First-principles data

CdAlSbTe [R3m, rhombohedral], (11-20) facet, CdAlSbTe termination above CdAlSbTe, from the bulk band edges
functional: r2SCAN+rVV10
ionization potential: 5.19 eV

CuMg(SeO4)2 [P21/c], (001) surface, ending in O over O, Se, O and O, from the bulk band edges
functional: DFT (r2SCAN)
ionization potential: 9.61 eV

SrRuO3 [Cm], (20-1) surface, ending in Sr over O, from the bulk band edges
functional: hybrid DFT (HSE06)
ionization potential: 3.12 eV

YBiO4 [P2/c, monoclinic], (001) facet, half a layer of O termination above half a layer of O, O and YBi, from the bulk band edges
functional: hybrid DFT (HSE06)
ionization potential: 8.73 eV

YScO3 [R-3, rhombohedral], (01-12) facet, O termination above O and Y, from the bulk band edges
functional: DFT (r2SCAN)
ionization potential: 5.39 eV

Zn3N2 [Ia-3], (100) surface, ending in half a plane of Zn over half a plane of N, half a plane of N, half a plane of N, half a plane of Zn and 2 Zn, from the bulk band edges
functional: DFT (r2SCAN)
ionization potential: 4.17 eV

ZnTe, (100) facet, half a layer of Zn termination above Te, from the bulk band edges
functional: hybrid DFT (HSE06)
ionization potential: 5.40 eV
expt.: ZnTe (F-43m): ionisation energy 5.79 eV

beta-ReCl4 [P2/c, monoclinic], (010) facet, Cl termination above Cl, from the bulk band edges
functional: hybrid DFT (HSE06)
ionization potential: 7.33 eV